Calculated properties

Compound	Case	Theory	Remark	Result
a-InGaO (In:Ga = 1:5)	Ga atom (bonded to 5 O; 3.86 Å from the defect) at an O vacancy holding two H (charge 0; as two H on metals; the missing O was bonded to 3 Ga; nearest metals Ga at 1.9 Å, Ga at 1.9 Å, Ga at 2.1 Å, Ga at 3.1 Å and Ga at 3.6 Å)	LAK on r2SCAN geometries	such values missed their lab check; a learned potential made the glass	C_Q (e²qQ/h) of ⁷¹Ga -16.6 MHz
a-InGaO (In:Ga = 1:2)	Ga atom (bonded to 4 O; 3.96 Å from the defect) at an O vacancy (charge +2; the missing O was bonded to 1 In and 2 Ga; nearest metals In at 2.4 Å, Ga at 2.5 Å, Ga at 2.6 Å, Ga at 2.8 Å and Ga at 3.2 Å)	LAK on r2SCAN geometries	such values missed their lab check; a learned potential made the glass; includes a lasting rearrangement of the glass	C_Q (e²qQ/h) of ⁷¹Ga 17.9 MHz
amorphous Ga-Zn oxide (Ga:Zn = 2:1)	Ga atom (bonded to 4 O; 3.57 Å from the defect) at interstitial H (charge -1; as H on metal; nearest metals Ga at 1.6 Å, Ga at 2.0 Å, Ga at 2.5 Å, Ga at 3.1 Å and Zn at 3.4 Å)	r2SCAN	such values missed their lab check; a learned potential made the glass; usually not the lowest form at this charge	C_Q (e²qQ/h) of ⁷¹Ga 22.8 MHz; quadrupolar asymmetry 0.71
amorphous Ga2O3	Ga atom (bonded to 4 O; 3.12 Å from the defect) at interstitial H (charge +1; as a hydroxyl; nearest metals Ga at 2.5 Å, Ga at 2.5 Å, Ga at 2.7 Å, Ga at 2.9 Å and Ga at 3.1 Å)	HSE06 on r2SCAN geometries	such values missed their lab check; a learned potential made the glass	C_Q (e²qQ/h) of ⁷¹Ga -17.2 MHz
a-InGaO (In:Ga = 2:1)	Ga atom (bonded to 4 O; 3.59 Å from the defect) at an O vacancy (charge 0; the missing O was bonded to 2 In and 2 Ga; nearest metals Ga at 1.6 Å, Ga at 1.7 Å, In at 2.6 Å, In at 2.8 Å and Ga at 3.4 Å)	r2SCAN	such values missed their lab check; a learned potential made the glass; includes a lasting rearrangement of the glass	C_Q (e²qQ/h) of ⁷¹Ga 22.8 MHz; quadrupolar asymmetry 0.32
amorphous Ga-Zn oxide (Ga:Zn = 5:1)	Ga atom (bonded to 4 O; to 5 O without the defect; 3.85 Å from the defect) at interstitial H (charge -1; as H on metal; nearest metals Ga at 1.5 Å, Zn at 2.0 Å, Ga at 3.0 Å, Ga at 3.3 Å and Ga at 3.3 Å)	r2SCAN	such values missed their lab check; a learned potential made the glass; usually not the lowest form at this charge; includes a lasting rearrangement of the glass	C_Q (e²qQ/h) of ⁷¹Ga 28.7 MHz; quadrupolar asymmetry 0.23